First-principles data

Q: What does HISS give for C_{O} in monoclinic zirconium dioxide (at the O site with 4 Zr neighbors (average distance 2.21 Å), spin moment 0 μB in the 0 charge state and 1 μB in the -1 charge state, with the 0 charge state in a metastable structure) (remark: one charge is never the lowest (negative U); a lower electronic state was found; one vibration describes it poorly; from an extrapolated curve; such values missed their lab check)?
A: The Huang–Rhys factor S for relaxation in charge state -1 from the geometry of charge state 0 is 100.

Q: What does r²SCAN give for Na on Ga's site in β-Ga2O3 (C2/m) (on the Ga site with 6 O neighbours at a mean 2.00 Å, net spin 0 μB at charge 0 and 1 μB at charge -1) (remark: the spin is unsure; one vibration describes it poorly; from an extrapolated curve; such values missed their lab check)?
A: The Huang–Rhys factor S for relaxation in charge state 0 from the geometry of charge state -1 is 6.5 and the Huang–Rhys factor S for relaxation in charge state -1 from the geometry of charge state 0 is 100.

Q: What does HISS give for P_{Si}-Vac_{Si} in alpha-quartz silicon dioxide (P3221, trigonal) (spin-polarized, total moment 0 μB at charge state -1 and 1 μB at charge state -2) (remark: a lower electronic state was found; one charge is never the lowest (negative U); one vibration describes it poorly; from an extrapolated curve; such values missed their lab check)?
A: The Huang–Rhys factor S for relaxation in charge state -2 from the geometry of charge state -1 is 240.

Task: estimate the DD-r²SCAN result for S_{O} in wurtzite zinc(II) oxide (spin-polarized, total moment 0 μB at charge state +2 and 1 μB at charge state +1) (remark: one charge is never the lowest (negative U); one vibration describes it poorly; from an extrapolated curve; such values missed their lab check).
Answer: Huang–Rhys factor S for relaxation in charge state +2 from the geometry of charge state +1 36 and Huang–Rhys factor S for relaxation in charge state +1 from the geometry of charge state +2 92

Task: estimate the HSE06 result for Zn on Ga's site next to a vacancy of Ga in InGaZnO4 (P2/m) (with its cations ordered, net spin 1 μB at charge -1 and 0 μB at charge -2) (remark: one charge is never the lowest (negative U); the spin is unsure; the pair isn't bound at some charges; one vibration describes it poorly; such values missed their lab check).
Answer: Huang–Rhys factor S for relaxation in charge state -1 from the geometry of charge state -2 72, 1D effective phonon energy ħΩ, charge -1, -1/-2 CCD 18 meV, Huang–Rhys factor S for relaxation in charge state -2 from the geometry of charge state -1 75, 1D effective phonon energy ħΩ, charge -2, -1/-2 CCD 19 meV and FWHM at 0 K of the luminescence from hole capture by a centre of charge -2 0.40 eV